r²SCAN run on Ni2ErB (Pnma, no. 62) finished: bulk modulus = 164 GPa
r²SCAN run on monoclinic Al2SrO4 finished: electronic permittivity by r2SCAN = 2.75
r2SCAN+rVV10 run on Ga2PdY (Cmcm, no. 63) finished: formation energy = -0.87 eV per atom
r²SCAN run on Al2GaFe3 (Pmmm, no. 47), neutral vacancy on the Fe sublattice (V_{Fe}), Fe-rich finished: formation energy = 0.71 eV
r²SCAN run on CaAg6Si2 (P4/mmm) finished: energy of the cheapest swap of two unlike atoms = 0.94 eV
r2SCAN+rVV10, against HSE06's band edges run on ordered Cd0.875Zn0.125Te (F-43m, no. 216), Sb atom occupying a Te lattice site (Sb_{Te}) finished: defect's acceptor level, above the valence-band top = 0.26 eV, defect's deepest level, from the nearer band edge = 0.26 eV
rev-vdW-DF2 run on ScAsTe4 (Pmn21, no. 31), nonmagnetic calculation finished: formation energy = -0.47 eV per atom
HSE06 run on Zn15FeHf16O48 (P1) finished: computed band gap = 3.11 eV
r2SCAN+rVV10 run on NaInW2O8 (P2/c) finished: holes' least distance to the next band, among the states near their edge = 0.04 eV, hole mass in the lightest direction = 1.91 mₑ, hole mass in the heaviest direction = 20.08 mₑ, distance from the holes' edge to the other spin's = 0.00 eV, holes' distance to the next band at their edge = 0.22 eV
r2SCAN+rVV10 run on GaAsTe2 (R-3m) finished: shear modulus = 36 GPa, Young's modulus = 87 GPa
RPBE run on CuZr2S4 (Fd-3m), (100) surface (remark: on the second side of (100), N next to Zr, H to S) finished: barrier to splitting gaseous NH3 in RPBE = 0.64 eV, barrier to splitting adsorbed NH3 in RPBE = 1.43 eV, transition-state energy for splitting NH3 in RPBE = 0.644 eV, energy of NH3's fragments side by side in RPBE = 0.36 eV
r2SCAN+U run on VCuO3 (C2/c, no. 15) (remark: with most of the surface rearranged) finished: mean surface energy of the equilibrium shape = 0.38 J/m², share of the equilibrium shape on its main form of face = 41 %, flatness of the equilibrium shape = 1.31, elongation of the equilibrium shape = 1.15, formation energy of a 5 nm particle = -1.733 eV per atom